Calculated properties

MnRuNiGa intermetallic (I-4m2)
functional: optB88-vdW
calculated band gap: 0.0 eV

Ga2AlBSb4 (P-42m)
functional: PBEsol
remark: without LO-TO splitting
top zone-centre optical mode: 481 cm-1

Sn3Ge3Se2Te4 (Cm), at 1.5 GPa
functional: r2SCAN+rVV10
volume: 27 Å³ per atom

Pd2PtTe3Se3 (R3)
functional: rev-vdW-DF2
electronic density of states near the Fermi level (within about 0.4 eV): 0.440 states/eV per atom
polycrystalline shear modulus in the Voigt-Reuss-Hill approximation: 27.85 GPa
VRH-averaged elastic modulus E: 72.61 GPa
ω_max(Γ) of the simulation cell: 193.4 cm-1
Voigt-Reuss-Hill Poisson ratio ν_VRH: 0.303
longitudinal wave speed cL in a polycrystal: 3.465 km/s

calcite CaCO3 (R-3c)
functional: HSE06+BSE
ground-state direct-exciton binding energy: 3.108 eV
photon energy of the first optically allowed exciton resonance: 5.829 eV
real part of the complex refractive index at 589 nm with excitonic effects: 1.718
experiment: refractive index = 1.59 (293 K)

Zr2Al3 intermetallic (Fdd2)
functional: PET-OMAD-S (machine-learned potential)
volume: 18 Å³ per atom

Bi2Te3-type In2Te3, -1.2% uniaxial strain along [0001]
functional: r2SCAN+D3(BJ)
electronic density of states near the Fermi level (within about 0.2 eV): 0.223 states/eV per atom
strain energy Es: 0.359 meV atom⁻¹
uniaxial normal stress (compression negative): -0.346 GPa

BaAl2ZrO6 (P-3m1)
functional: PBEsol
lowest zone-center optical phonon frequency (negative if imaginary): 72.50 cm-1
relative permittivity εr (electronic contribution, averaged over directions): 4.232
polarization-averaged long-wavelength refractive index: 2.057
extraordinary minus ordinary refractive index: 0.030